| Formula | Case | Method | Remark | Mean polar displacement of Ti along a [Å] | Mean polar displacement of Ti along b [Å] | Mean polar displacement of Ti along c [Å] |
|---|---|---|---|---|---|---|
| BaTiO3 (perovskite, 8 f.u. cell, 2 La in place of Ba, 2 Sc in place of Ti) | one quasi-random cell, stress-free, space group Cm, pseudocubic axes a ≤ b ≤ c | DFT (LDA) | not checked against measurements; includes local shifts around the defects | 0.069 | 0.085 | 0.085 |
| Pb-doped CaTiO3 perovskite (6 Pb replacing Ca per 8 f.u.) | one quasi-random cell, stress-free, space group Pmm2, pseudocubic axes a ≤ b ≤ c | DFT-PBEsol | not checked against measurements; functionals give different forms of the perovskite cell; includes local shifts around the defects | 0.000 | 0.000 | 0.436 |
| BaTiO3 (perovskite, 8 f.u. cell, 1 Ca in place of Ba, 1 Hf in place of Ti) | one quasi-random cell, stress-free, space group R3m, pseudocubic axes a ≤ b ≤ c | DFT-PBEsol | not checked against measurements; includes local shifts around the defects | 0.105 | 0.105 | 0.105 |
| (La + W)-doped rutile TiO2 (16-f.u. cell, Ti sites substituted with 2 La and 1 W) | lowest arrangement found, stress-free, space group P1, the ideal rutile cell's axes a ≤ b | DFT-PBEsol | not checked against measurements; the rutile cell is partly reconstructed; the rutile cell can't hold a distortion that may lower it; undoped rutile TiO2 comes out much too soft; includes local shifts around the defects | 0.142 | 0.133 | 0.149 |
| perovskite BaTiO3 with 1 In and 1 Ta both substituting for Ti per 8 formula units | lowest arrangement found, stress-free, space group Cm, pseudocubic axes a ≤ b ≤ c | r2SCAN+rVV10 | not checked against measurements; includes local shifts around the defects | 0.076 | 0.076 | 0.158 |
| (B, F) co-doped rutile TiO2 with 1 B replacing Ti and 1 F replacing O in 16 formula units | lowest arrangement found, stress-free, space group P1, the ideal rutile cell's axes a ≤ b | DFT (LDA) | not checked against measurements; the rutile cell can't hold a distortion that may lower it; undoped rutile TiO2 comes out much too soft; includes local shifts around the defects | 0.000 | 0.026 | 0.017 |
| (101)-oriented TiO2/ZrO2 superlattice in the rutile structure | 1 and 3 cation planes in turn, stress-free, space group Pc, the ideal rutile cell's axes | r2SCAN+rVV10 | not checked against measurements; undoped rutile TiO2 comes out much too soft | 0.150 | 0.000 | 0.076 |
| anatase cell of 16 TiO2 units in which lanthanum replaces 1 of the titanium atoms and chlorine replaces 1 of the oxygen atoms | lowest arrangement found, stress-free, space group P1, the ideal anatase cell's axes a ≤ b | r2SCAN+rVV10 | not checked against measurements; includes local shifts around the defects | 0.009 | 0.046 | 0.058 |